Compound	System	Method	Remark	Isotropic ³¹P hyperfine coupling constant [MHz]	Axial hyperfine parameter b of phosphorus-31 (with A∥ = a + 2b) [MHz]
cubic GaP	complex formed by a missing Ga atom and Si on the Ga site (v_{Ga}–Si_{Ga}), charge +1, spin 3/2, about Cs symmetry, nucleus: P with 4 Ga at 2.36 to 2.37 Å, 6.7 Å from the atom with the most spin, mean of 2 alike	r2SCAN on HSE06 geometries	the ground state is unsure; the isotropic part lacks core polarization	15.7	6.37